DFT results

Within HSE06+D3(BJ), CH4N2Te [No. 14] is found to have a calculated smallest direct gap of 4.228 eV, a shear modulus (Hill average) of 4.95 GPa, a Young's modulus (Hill average) of 13.06 GPa and a Poisson's ratio (Hill average) of 0.318. Within HSE06+D3(BJ), C4Br4S3 [P-1] is found to have an electron effective mass of 1.46 m_e. Within PBEsol, LaAu2Sn [R-3m] is found to have a density of 11.91 g/cm³, a mean distance to the nearest neighbour of 3.087 Å, a lattice constant a of 5.041 Å, a lattice constant c of 12.38 Å and a mean distance from the La site to its 8 nearest neighbours of 3.090 Å. AlAsSiS [No. 156] was studied in HSE06+D3, where its volume equals 22.9 Å³/atom.